Computed values

RbSrPO4 (Pnma, no. 62) | r2SCAN meta-GGA | K/μ: 2.28 | longitudinal sound velocity: 4.86 km s⁻¹ | transverse wave speed c_T: 2.56 km s⁻¹ | Debye-averaged speed of sound: 2.86 km s⁻¹ | θ_Debye: 347 K | minimum lattice thermal conductivity κ_min: 0.92 W/(m K)
SrCa2Ge4 (Immm, no. 71) | r2SCAN meta-GGA | reflectivity (450 nm): 44 % | reflectivity (550 nm): 36 % | reflectivity (633 nm): 32 % | reflectivity (650 nm): 30 %